Computed values

Formula & Space group & System & Theory & Remark & Result \\
\hline
diamond cubic Si & No. 227 & Bi–Bi complex (Bi$_{Si}$–Bi$_{Si}$), charge 0, atom: Bi with 6 Si at 2.59 to 3.16 Å and 1 Bi at 3.19 Å, part of the defect & PBEsol ΔSCF on r²SCAN geometries & such values missed their lab check, which had only other elements; one k-point can split like atoms by about 0.3 eV; the frozen core may make Bi's shifts too large & ΔE$_{B}$(Bi 4f) relative to Bi_Si (q = +1) -0.79 eV \\
diamond-cubic Ge & Fd-3m & Bi on Ge's site next to P on Ge's site, at the measured lattice, charge 0, atom: Bi with 3 Ge at 2.71 Å and 1 P at 3.26 Å, part of the defect & r²SCAN ΔSCF & such values missed their lab check, which had only other elements; one k-point can split like atoms by about 0.3 eV; the frozen core may make Bi's shifts too large & ΔE$_{B}$(Bi 4f) relative to Bi_Ge (q = +1) -0.75 eV; initial-state Bi 4f binding-energy shift with respect to the Bi_Ge defect with charge +1 -0.75 eV; final-state relaxation contribution to the Bi 4f BE shift (reference: Bi on the Ge sublattice at charge +1) 0.00 eV \\